Computed values

Calculations on manganese at the Σ3 (112)[1-10] symmetric tilt grain boundary in fcc rhodium (Rh substitutional site, 0.5 Å off the boundary plane, 1 solute/0.71 nm²) with DFT-r2SCAN (remark: this method missed its lab check) yield a solute binding energy relative to a substitutional site in bulk Rh, negative if bound of 0.03 eV.